Calculated properties

Rb2Ag2ThSe4 (C2/m, No. 12) by r2SCAN+rVV10 shifted to the HSE06 gap => refractive index at 589 nm normal to the ab plane 2.49, b-axis refractive index at 589 nm 2.68, refractive index at 589 nm for light polarized along a 2.71
C10H11BrClNO3 (P21) by r2SCAN+rVV10 shifted to the HSE06 gap => n (λ = 589 nm, E at 35° to a) 1.60, b-axis refractive index at 589 nm 1.80, refractive index (589 nm, 33° from c) 1.90
SrCa4P8 (C2/m, No. 12) by r2SCAN shifted to the HSE06 gap => index of refraction at 589 nm almost perpendicular to the ab-plane 3.21, n (λ = 589 nm, E at 3° to a) 3.39, b-axis refractive index at 589 nm 3.50
GaTiV3Se8 (R3m, No. 160) by r2SCAN shifted to the HSE06 gap => ordinary index n_o at 589 nm (E ⊥ c) 3.17, RI at 589 nm (along c) 4.29
PbMgSn2Cl8 (P2/m, No. 10) by r2SCAN shifted to the HSE06 gap + spin-orbit coupling => refractive index (589 nm, 22° from c) 2.13, n (λ = 589 nm, E at 22° to a) 2.14, b-axis refractive index at 589 nm 2.17
TaVCo2Ge2 (Pm) by r2SCAN shifted to the HSE06 gap => index of refraction at 589 nm almost perpendicular to the ab-plane 5.75, n (λ = 589 nm, E at 7° to a) 5.92, b-axis refractive index at 589 nm 5.97
Ba2Ca2BiSbS (I4mm, No. 107) by r2SCAN shifted to the HSE06 gap + spin-orbit coupling => ordinary index n_o at 589 nm (E ⊥ c) 3.52, RI at 589 nm (along c) 3.79
Rb2PoI6 (I4/m, No. 87) by r2SCAN shifted to the HSE06 gap + spin-orbit coupling => ordinary index n_o at 589 nm (E ⊥ c) 3.47, RI at 589 nm (along c) 3.49